Computed values

| Formula | System | Theory | Remark | Result |
|---|---|---|---|---|
| gas-phase reaction Hf(NEt2)4 → Hf(NHEt)(NEt2)3 + C2H4 | - | transition-state theory on ωB97M(2)//PBE0-D3(BJ) | not checked against measurements | log10 of the high-pressure rate constant in s⁻¹ (200 °C) -17.0; log10 of the high-pressure rate constant in s⁻¹ (300 °C) -11.7; log10 of the high-pressure rate constant in s⁻¹ (400 °C) -8.0 |
| the aqueous cleavage of the Si-O bond of Si(OSiH3)2(OH)-OSiH3 (a cluster model of SiO2) by HF | 3 further explicit waters, etchant at 1 mol/L, associative path | PBE0-D3(BJ)/SMD//B3LYP-D4 | this method missed its lab check | Gibbs energy of the reactant complex relative to the separated reactants (25 °C) 22.2 kJ/mol; Gibbs energy of the first transition state relative to the separated reactants (Si-F forms and 2 H transfers, 25 °C) 63.3 kJ/mol; Gibbs energy of the first intermediate relative to the separated reactants (adduct, 25 °C) 52.0 kJ/mol; Gibbs energy of the second intermediate relative to the separated reactants (adduct, 25 °C) 48.4 kJ/mol; Gibbs energy of the product complex relative to the separated reactants (25 °C) 17.2 kJ/mol |
| monoclinic HfO2(-111) fluorinated to 18.3 F atoms/nm² | C atom (bonded to 3 H and Si; one of 3 alike) of intact adsorbed SiMe3(NMe2), areal coverage of 0.76 per square nanometer | r2SCAN ΔSCF on r2SCAN+rVV10 geometries | its lab check passed, but had no case like this; the surface is metastable, as it has a lower form; a bond of the surface opens | core-level C 1s binding energy (from the vacuum level of the adsorbate-free surface, calibrated to one measured line) 291.29 eV |
| amorphous phase of In-Ga-Zn-O with 1:2:1 cation stoichiometry | O atom (bonded to 1 In, 2 Ga and 1 Zn; 2.88 Å from the defect) at interstitial H (charge -1; as H on metal; nearest metals Ga at 1.5 Å, Ga at 2.7 Å, In at 2.8 Å, Ga at 3.0 Å and Ga at 3.0 Å) | DFT-r2SCAN | not checked against measurements; a learned potential made the glass; usually not the lowest form at this charge; includes a lasting rearrangement of the glass; without the cell's charged background, about 0.2 eV higher per unit of positive charge; with the core hole its sign may differ | initial-state O 1s binding-energy shift (relative to its element's mean in the defect-free film) -0.10 eV; initial-state O 1s binding-energy shift (relative to the same atom without the defect) -0.10 eV |
| rocksalt MgO/BeO (111) superlattice | alternating 3 and 1 cation layers, zero-stress cell, space group C2/m, pseudocubic axes a ≤ b ≤ c, single domain, 0 K, constant strain | DFT (LDA) | not checked against measurements; the rock-salt cell is probably only metastable; r2SCAN+rVV10 misses the rise in permittivity seen in real (Be,Mg)O films | permittivity between fields of ±1 MV/cm (normal to the layers) 10.5; polarization induced by 1 MV/cm (normal to the layers) 0.84 μC/cm²; energy density stored at 1 MV/cm (normal to the layers) 0.42 J/cm³ |
| the reaction MoCl5* + Si* → MoCl4* + SiCl* on Mo(321) | - | RPBE//rev-vdW-DF2 | this method puts whole depositions too far uphill | reaction energy (each species adsorbed separately) -0.04 eV |
| cubic diamond (carbon) | Cu_C, charge 0, spin 3/2, about Td symmetry, nucleus: Cu with 4 C at 1.79 Å, part of the defect and with the most spin | DD-PBE0 on HSE06 geometries | not checked against measurements | quadrupole coupling eQVzz/h of ⁶³Cu 0.00 MHz |
| an adlayer of PF3 on Rh(111) | 1.01 nm² cell | optB88-vdW//rev-vdW-DF2 | - | mean adsorption energy per adsorbate (negative if bound) (1.0 per nm²) -1.81 eV; mean adsorption energy per adsorbate (negative if bound) (2.0 per nm²) -1.83 eV; mean adsorption energy per adsorbate (negative if bound) (3.0 per nm²) -1.86 eV; mean adsorption energy per adsorbate (negative if bound) (4.0 per nm²) -1.88 eV; mean adsorption energy per adsorbate (negative if bound) (5.0 per nm²) -1.70 eV; mean adsorption energy per adsorbate (negative if bound) (6.0 per nm²) -1.47 eV |
| organosilicate glass (SiCOH) with 25% of its bridges as Si-CH2-Si (Si32C16O48H32 model) | reaction Si-O + H2 → Si-H + H-O of one molecule with one Si-O bond, one representative site, d(Si–O) = 1.63 Å, ∠Si–O–Si = 128°, attacked Si bound to 4 O, leaving O to 2 Si | PBE0-D3(BJ) on r2SCAN+rVV10 geometries | not checked against measurements; the glass is a bond-switching model | energy of the molecule beside the bond before it reacts (relative to the free gas and the empty glass) -0.13 eV |
| gas-phase reaction Pt(acac)2 → Pt(acac) + acac | acac: acetylacetonate | a collision-limit estimate on PBE0-D3(BJ) with Lindemann falloff | not checked against measurements | log10 of an upper bound on the rate constant in s⁻¹ (300 °C, in 100 Pa of N2) -19.4 |
| antipolar orthorhombic (Pbca) Hf0.5Zr0.5O2 with S on 3.12% of the anion sites | σ = 0, single SQS configuration, Hf16Zr16O62S2 | r2SCAN+rVV10 | - | volume per cation site 33.87 Å³ |
| single silver adatom on suspended monolayer TiS2 (1T polytype) without defects | in its adsorbed configuration | r2SCAN+rVV10 | this method missed its lab check | distance from the sheet's mid-plane 2.99 Å |